At the r²SCAN+rVV10//rev-vdW-DF2 level, Ir(cyclo[CCH2CH2CHCHCH2CH2CH])(MeCp) adsorbed on Ir(100) (remark: the same calculation in rev-vdW-DF2 missed its lab check; an adsorbate's ring lies on the surface, and has nearly left its metal) shows an E_form (ref. Ir(s), CH4(g), H2(g)) of 11.41 eV.
At the LC-ωPBE-D3(BJ)/SMD//B3LYP-D4 level, Ga–O bond cleavage in Ga(OH)F(H2O)-OGa(OH)2(H2O) (a cluster model of Ga2O3) by HF2⁻ in aqueous solution (plus 3 explicit H2O, etchant conc. 1 M, route beginning with attachment of the incoming group to the metal) (remark: this method missed its lab check; includes the metal's uptake of water; the metal may hold too few waters; forms with a further bridge, which can be much lower, were left out) shows a free energy of the pre-reaction complex with respect to the isolated reactants at 25 °C of -8.0 kJ/mol and a ΔG‡(TS1) vs. separated reactants (Ga–F formation, 25 °C) of 17.3 kJ/mol.
At the r²SCAN level, the recoil ejection of Ti from the surface of bare TiC(100) (kick along the outward normal to the Ti atom, which has 5 Ti-C bonds to the surface and lies 0.10 Å below the highest atom, 0.75 nm² cell at 0 K) (remark: not checked against measurements; the free atom's calculated spin isn't the real one's) shows an unrelaxed removal energy of neutral Ti (all atoms fixed) of 13.46 eV.
According to PBE0-D3(BJ) on r²SCAN+rVV10 geometries, the reaction S-S + CH3OH → S-OCH3 + H-S of one molecule with one S-S bond in amorphous GeS2 (lowest found in a search over such bonds) (remark: barely checked against measurements; a learned potential made the glass; probably about 0.2 eV too low, to judge by coupled cluster on molecules; a higher saddle may lie on the way) has a transition-state energy relative to the gas-phase molecule and pristine glass of 2.28 eV.
According to LAK on r²SCAN geometries, a Ga atom (bonded to 4 O; 2.66 Å from the defect) at interstitial H (charge +1; as a hydroxyl; nearest metals Ga at 2.3 Å, Ga at 2.5 Å, Ga at 2.5 Å, Ga at 2.7 Å and Zn at 2.8 Å) in amorphous Ga-Zn oxide (Ga:Zn = 2:1) (remark: such values missed their lab check; a learned potential made the glass; includes a lasting rearrangement of the glass) has a gallium-71 quadrupolar coupling C_Q of 15.5 MHz.
According to r²SCAN, a Cl dopant on an O site (Cl(O)) in monoclinic zirconia (No. 14) (charge +3, on the O site with 3 Zr at 2.05 to 2.16 Å, atom: Zr with 6 O at 2.00 to 2.30 Å and 1 Cl at 2.50 Å, 2.4 Å from the defect) (remark: metastable, as the same atoms form a lower defect) has a ground-state q_Bader(Zr) of 2.59 e and a Zr Bader charge variation ΔQ with respect to the perfect lattice of -0.07 e.
At the r²SCAN+rVV10 + harmonic transition-state theory on rescaled rev-vdW-DF2 geometries and vibrations level, P diffusion toward the bulk at the Pt(111) surface (phosphorus coverage 2.1 nm⁻², from the most favorable site on the surface to the most favorable one at most 2.15 Å beneath it) (remark: not checked against measurements; the highest saddle may be that of a move along the surface) shows a log10 of the rate coefficient in 1/s at 200 °C of -3.1, a log10 of the rate coefficient in 1/s at 300 °C of -0.3 and a log10 of the rate coefficient in 1/s at 400 °C of 1.6.
According to HSE06-D3(BJ)//r²SCAN+rVV10 with a ωB97M-V cluster correction, the etch step (*Si)2(*SiI)SiI + HF(g) → (*Si)2(*SiI)SiF + HI(g) (HF replacing I) on (2×1)-reconstructed Si(100) surface with each dimer atom capped by a single I (cell area 1.18 nm²) (remark: r2SCAN+rVV10 missed its lab check on barriers; includes the strain of a crowded layer) has an energy barrier from the adsorbed reactants to the transition state of 1.41 eV, a barrier height relative to the separated reactants of 1.22 eV and a reverse barrier from the adsorbed products of 1.73 eV.
At the r²SCAN level, the O-O pair (O(i)–O(i)) in InGaZnO4 (IGZO) (No. 10) (ordered cation arrangement, net magnetization 0 μB (q = +2), 1 μB (q = +1), local-minimum rather than ground-state structure for q = +2) (remark: a lower electronic state was found; one charge is never the lowest (negative U); the pair isn't bound at some charges; one charge would lose its carrier to a band; such values missed their lab check) shows a ΔE_rel at q = +2, initial geometry q = +1 of 0.29 eV, a S (q = +2, from the q = +1 geometry) of 5.3, an effective phonon energy ħΩ in charge state +2, along the +2/+1 configuration coordinate of 15 meV, a ΔE_rel at q = +1, initial geometry q = +2 of 0.31 eV, a S (q = +1, from the q = +2 geometry) of 5.9 and an effective phonon energy ħΩ in charge state +1, along the +2/+1 configuration coordinate of 20 meV.
According to r²SCAN-D4/SMD//B3LYP-D4, the silicon nitride wet-etch step in which aqueous HF with H3PO4 breaks the Si-N bond of the model cluster Si(NH2)2(OH)-NH2 (explicit solvation by 3 extra waters, 1 molar etchant in preassociated form, associative channel) (remark: this method missed its lab check) has a free energy of the pre-reaction complex with respect to the isolated reactants at 25 °C of -30.2 kJ/mol, an activation free energy ΔG‡ from the isolated reactants to TS1 at 25 °C (H transfer with formation of the Si-F bond) of -20.7 kJ/mol, a relative Gibbs energy of intermediate 1 (adduct, 25 °C, separated reactants = 0) of -63.3 kJ/mol, a ΔG of the second intermediate vs. separated reactants (adduct, 25 °C) of -52.6 kJ/mol, a Gibbs free energy change for forming the third intermediate (adduct) from the isolated reactants at 25 °C of -106.7 kJ/mol and a ΔG of adduct intermediate IM4 with respect to the separate reactants at 25 °C of -87.0 kJ/mol.
At the GGA-PBEsol level, rocksalt-structured AlN with 8.33% of its cation sites taken by Li and 16.7% by Ti (relaxed lattice parameters and positions (zero stress), one Al36Ti8Li4N48 SQS, no configurational averaging) (remark: not checked against measurements) shows a cell parameter a of 4.091 Å.
According to PBE0-D3(BJ)/SMD//B3LYP-D4 with 12 explicit outer waters, H⁺ release on reaction of aqueous [Ni(C10H13N2O8)]⁻ with H2O to form [Ni(C10H12N2O8)(H2O)]²⁻ (ligand, in any protonation state: ethylenediaminetetraacetate) (remark: the same calculation in ωB97M-V/SMD missed its lab check; the method's mean absolute error on like measurements is 2.2 log units; a species may have a lower form) has a dissociation constant (pKa, 25 °C) of 3.6.
At the r²SCAN level, a substrate-free layer, 1.13 nm thick, parallel to the (10-11) plane of TaSi2 (tantalum disilicide) (No. 180) ([1-210] transport at 300 K, 29-atomic-layer slab with two Si-terminated surfaces, each cleaved 0.67 Å above the underlying Si layer, from projections onto atom-centered spheres) shows a ballistic conductance projected onto layer 7 from the top (Ta), normalised to the total of 7.4 %, a ballistic conductance projected onto layer 8 from the top (Si), normalised to the total of 1.3 %, a ballistic conductance projected onto layer 9 from the top (Si), normalised to the total of 0.7 %, a ballistic conductance projected onto layer 10 from the top (Si), normalised to the total of 0.9 %, a ballistic conductance projected onto layer 11 from the top (Si), normalised to the total of 0.9 % and a ballistic conductance projected onto layer 12 from the top (Si), normalised to the total of 0.7 %.
According to transition-state theory on rev-vdW-DF2//r²SCAN+rVV10, the ligand transfer Cl* + Zn(C2H5)2 → C2H5* + ZnCl(C2H5), which hands C2H5 to a top Cu atom (originally bonded to 3 Cl) on CuCl(110) (1.60 nm² cell) (remark: r2SCAN+rVV10 missed its lab check on barriers; the products lie above the transition state; the saddle may be that of another motion; the whole slab distorted, so it may not be the real surface) has a log10(k/s⁻¹) from the adsorbed state at 150 °C of 6.3, a log10(k/s⁻¹) from the adsorbed state at 250 °C of 7.5 and a log10(k/s⁻¹) from the adsorbed state at 350 °C of 8.4.
At the binary-encounter-Bethe (BEB) theory on G0W0 levels//ωB97X-D3(BJ) level, gaseous MoCl(PMe3) (name: chloro(trimethylphosphine)molybdenum) (remark: not checked against measurements) shows an electron-impact total ionization cross section (TICS) at 50 eV of 23.8 Å², an electron-impact total ionization cross section (TICS) at 70 eV of 24.3 Å², an electron-impact total ionization cross section (TICS) at 100 eV of 23.1 Å², an electron-impact total ionization cross section (TICS) at 200 eV of 17.7 Å², an electron-impact total ionization cross section (TICS) at 500 eV of 10.1 Å² and an electron-impact total ionization cross section (TICS) at 1000 eV of 6.06 Å².
According to RPBE at r²SCAN's lattice, the C-N pair (C(O)–N(O)) in ferroelectric orthorhombic hafnium oxide (charge state 0, 4-fold coordinated O site, C1 symmetry) has a length of the defect's C-N bond of 1.456 Å.